First-principles data

| formula | symmetry | case | theory | total spin-up minus spin-down population of the Ga atoms [electrons] | total spin-up minus spin-down population of the In atoms [electrons] | total spin-up minus spin-down population of the Mg atoms [electrons] | total spin-up minus spin-down population of the O atoms [electrons] | total spin-up minus spin-down population of the Zn atoms [electrons] |
|---|---|---|---|---|---|---|---|---|
| InGaZnO4 (indium gallium zinc oxide) | #10 | Zn antisite on the Ga site next to Mg substituting for Zn, S = 1/2 center in charge state 0, symmetry close to C1, host with ordered rows of Ga and Zn | HSE06 hybrid DFT | -0.01 | 0.00 | -0.01 | 1.01 | 0.01 |